Calculated properties

At the HSE06 on r2SCAN geometries level, a Ga atom (neighbours O at 1.84, 1.84 and 1.90 Å; nearest metal Zn at 3.03 Å; 1.73 Å from the defect) with the most spin in its sphere at an O vacancy (charge +1; the missing O was bonded to 1 Ga and 2 Zn; nearest metals Ga at 1.7 Å, Zn at 2.1 Å, Zn at 2.4 Å, Ga at 3.2 Å and Ga at 3.4 Å) in amorphous form of InGaZnO4 (remark: a learned potential made the glass; it may ionize in a larger cell; this form is never the stable one in HSE06) shows a s-orbital spin population in the atom's PAW sphere of 0.110 electrons, a p contribution to the atom's net spin in its projector augmented-wave (PAW) sphere of 0.098 electrons and a local d spin magnetization in the PAW sphere of 0.008 electrons.